First-principles data

amorphous InGaZnO4, O atom (bonded to 1 In and 2 Ga; 3.98 Å from the defect) at interstitial H (charge -1; as H on metal; nearest metals Ga at 1.7 Å, Zn at 1.7 Å, Ga at 3.0 Å, In at 3.3 Å and Ga at 3.4 Å)
functional: HSE06 on r2SCAN geometries
remark: such values missed their lab check; a learned potential made the glass; the structure isn't a minimum in HSE06; usually not the lowest form at this charge
C_Q(¹⁷O): 4.70 MHz